Computed values

Formula, Symmetry, System, Method, Remark, Work function Φ [eV]
Y-Nb-Ru compound Y₃NbRu₄, P4/mmm, "(110) slab, d_slab = 9.3 Å", PBEsol, -, 3.82
Mg-Rh-Sn compound Mg₅Rh₆Sn, Cmmm, "(010) slab, d_slab = 13.1 Å", r²SCAN, -, 4.29
pyrite LiO₂(001) slab, -, d_slab = 7.2 Å, HSE06, -, 5.61
beta-LiSn(001) slab, -, d_slab = 10.7 Å, HSE06, -, 3.83
Ba-La-Rh compound Ba₂LaRh, P4/nmm, "(100) slab, d_slab = 10.2 Å", r²SCAN, -, 2.35
Ti-Pd-Ni-Au compound TiPdNiAu, I4̄m2, "(100) slab, d_slab = 7.7 Å", optB86b-vdW, -, 4.69
Mn-Ir-Al compound MnIr₂Al₄, -, "(0001) surface slab, roughly 13 angstroms thick, using the ordered phase's crystallographic axes, outermost aluminum atoms replaced by tin", HSE06, doubtful, 4.49
hafnium titanium oxide HfTi₂O, Cmmm, "(100) slab, d_slab = 6.9 Å", SCAN+rVV10, -, 4.11
Ba-Mg-Au-Ag compound BaMgAuAg, R3m, "(112̄0) slab, d_slab = 9.5 Å", r2SCAN+SOC, -, 3.14
radium gold oxide Ra₂AuO₃, -, "(001) surface slab, roughly 13 angstroms thick, using the ordered phase's crystallographic axes, outermost radium atoms replaced by barium", PBEsol, -, 1.77
AgCuTeO(100) slab, P4/nmm, d_slab = 5.6 Å, PBEsol, -, 4.99
Mg-Y-Pt compound Mg₄YPt₂, P4₂/mnm, "(001) slab, d_slab = 4.4 Å", PBEsol, -, 3.70
BaFe2H6, -, "(10-11) film, about 9 Å thick (on the ordered crystal's own axes), with F for the outermost H", vdW-DF-cx, -, 4.16
barium strontium tantalum oxide Ba₂SrTaO₆, C2/m, "(010) slab, d_slab = 6.0 Å", HSE06, -, 5.20
Rh-Co compound Rh₅Co, P3̄m1, "(101̄0) slab, d_slab = 9.2 Å", PBEsol, -, 4.92
NaCd4P3, R-3m, "(11-20) surface, 6.5 Å film", PBEsol, doubtful, 4.69